First-principles data

Compound  System  Functional  Remark  Result
Ti(CH3)2(a) → Ti(CH2)(CH3)(a) + H(a) step on the C49-TiSi2(021) slab terminated by Si (bulk cell with a < c < b)  -  harmonic transition-state theory on optB88-vdW//rev-vdW-DF2  the same calculation in rev-vdW-DF2 missed its lab check on barriers; a bond is so stretched that an adsorbate may be little more than its pieces; the barrier may be far too high, as the path may not begin at the reactant's lowest pose  log10 of the forward rate coefficient in s⁻¹ at 200 °C 6.8; log10 of the forward rate coefficient in s⁻¹ at 300 °C 7.9; log10 of the forward rate coefficient in s⁻¹ at 400 °C 8.7
step in which adsorbed CH3CHCO and adsorbed O react to give adsorbed CH2CHCO and adsorbed OH on Co(0001)  -  harmonic transition-state theory on r2SCAN+rVV10//rev-vdW-DF2  the same calculation in rev-vdW-DF2 missed its lab check on barriers  common logarithm of the rate constant of the forward reaction in s⁻¹ per site, at 200 °C and unit coverages 1.2; common logarithm of the rate constant of the forward reaction in s⁻¹ per site, at 300 °C and unit coverages 3.2; common logarithm of the rate constant of the forward reaction in s⁻¹ per site, at 400 °C and unit coverages 4.6; log10 k_b (s⁻¹ per site, unit coverages) at 300 °C 0.3
the reaction cyclo[CH2CH2CH2CH2CH]* → cyclo[CH2CH2CH2CHCH]* + H* on Mo(110)  -  harmonic transition-state theory on rev-vdW-DF2  this method missed its lab check on barriers  log10 of the forward rate coefficient in s⁻¹ at 200 °C 11.9; log10 of the forward rate coefficient in s⁻¹ at 300 °C 12.1; log10 of the forward rate coefficient in s⁻¹ at 400 °C 12.3; log10 k_b (s⁻¹ per site, unit coverages) at 300 °C 5.7
*HCO → *CO + *H over Ir(111)  -  harmonic transition-state theory on optB88-vdW//rev-vdW-DF2  the same calculation in rev-vdW-DF2 missed its lab check on barriers  log10 of the forward rate coefficient in s⁻¹ at 200 °C 8.9; log10 of the forward rate coefficient in s⁻¹ at 300 °C 9.7; log10 of the forward rate coefficient in s⁻¹ at 400 °C 10.3; log10 k_b (s⁻¹ per site, unit coverages) at 300 °C -1.4
CH3C(CH2)CH3* → CH3CCH3* + CH2* on Si-terminated tetragonal WSi2(112)  -  harmonic transition-state theory on optB88-vdW//rev-vdW-DF2  the same calculation in rev-vdW-DF2 missed its lab check on barriers  log10 of the forward rate coefficient in s⁻¹ at 200 °C -2.6; log10 of the forward rate coefficient in s⁻¹ at 300 °C 0.3; log10 of the forward rate coefficient in s⁻¹ at 400 °C 2.3; common logarithm of the reaction probability per molecule striking the surface from the gas at 300 °C -7.1
reaction Ru(chd)(CO)3* → Ru(cyclo[CH2CHCHCHCHCH])(CO)3* + H* on Ru(0001) precovered with 3.8 NH per nm²  1.59 nm² cell, chd: 1,3-cyclohexadiene  harmonic transition-state theory on RPBE//rev-vdW-DF2  may be too fast, as any rise to the separated fragments isn't counted  log10 of the forward rate coefficient in s⁻¹ at 200 °C 4.8; log10 of the forward rate coefficient in s⁻¹ at 300 °C 6.4; log10 of the forward rate coefficient in s⁻¹ at 400 °C 7.5; log10 of the reactive sticking coefficient at 300 °C, neglecting site blocking by the layer -9.4
*COH → *CO + *H over Ni(111)  -  harmonic transition-state theory on RPBE//rev-vdW-DF2  -  log10 of the forward rate coefficient in s⁻¹ at 200 °C 3.1; log10 of the forward rate coefficient in s⁻¹ at 300 °C 4.8; log10 of the forward rate coefficient in s⁻¹ at 400 °C 6.0; log10 k_b (s⁻¹ per site, unit coverages) at 300 °C -4.7
*Mo(NH)F6 + *H → *Mo(NH)F5 + *HF over Mo/N-terminated β-phase Mo2N(001)  -  harmonic transition-state theory on rev-vdW-DF2  this method missed its lab check on barriers; only an estimate, as no saddle converged  common logarithm of the rate constant of the forward reaction in s⁻¹ per site, at 200 °C and unit coverages 0.2; common logarithm of the rate constant of the forward reaction in s⁻¹ per site, at 300 °C and unit coverages 2.6; common logarithm of the rate constant of the forward reaction in s⁻¹ per site, at 400 °C and unit coverages 4.3; log10 k_b (s⁻¹ per site, unit coverages) at 300 °C 2.7
reaction Rh(acac)3* → Rh(CH3C(O)CHC(CH2)O)(acac)2* + H* on Rh(111) precovered with 2.5 CH3 per nm²  1.57 nm² cell, acac: acetylacetonate  harmonic transition-state theory on r2SCAN+rVV10//rev-vdW-DF2  the same calculation in rev-vdW-DF2 missed its lab check on clean surfaces' barriers; the search may have missed a lower arrangement of the layer; the slab's lower magnetic state isn't used; may be too fast, as any rise to the separated fragments isn't counted  log10 of the forward rate coefficient in s⁻¹ at 200 °C 10.6; log10 of the forward rate coefficient in s⁻¹ at 300 °C 11.1; log10 of the forward rate coefficient in s⁻¹ at 400 °C 11.5
SiCl2CH3* dissociation to SiClCH3* + Cl* on the CoSi(100) surface exposing both Co and Si  -  harmonic transition-state theory on r2SCAN+rVV10//rev-vdW-DF2  the same calculation in rev-vdW-DF2 missed its lab check on barriers; the slab's lower magnetic state isn't used  log10 of the forward rate coefficient in s⁻¹ at 200 °C 11.9; log10 of the forward rate coefficient in s⁻¹ at 300 °C 12.1; log10 of the forward rate coefficient in s⁻¹ at 400 °C 12.3; log10 k_b (s⁻¹ per site, unit coverages) at 300 °C 11.2
step with initial state cyclo[CCHCHCHCH]* and final state CHCHCHCHC* on W (110)  -  harmonic transition-state theory on optB88-vdW//rev-vdW-DF2  the same calculation in rev-vdW-DF2 missed its lab check on barriers  log10 of the forward rate coefficient in s⁻¹ at 200 °C 9.2; log10 of the forward rate coefficient in s⁻¹ at 300 °C 9.9; log10 of the forward rate coefficient in s⁻¹ at 400 °C 10.4; log10 of the reverse rate constant in s⁻¹ at 300 °C 0.4
the reaction AlHCl* → AlCl* + H* on Al/Ir-terminated IrAl(110)  -  harmonic transition-state theory on RPBE//rev-vdW-DF2  a bond is so stretched that an adsorbate may be little more than its pieces  log10 of the forward rate coefficient in s⁻¹ at 200 °C 12.1; log10 of the forward rate coefficient in s⁻¹ at 300 °C 12.3; log10 of the forward rate coefficient in s⁻¹ at 400 °C 12.5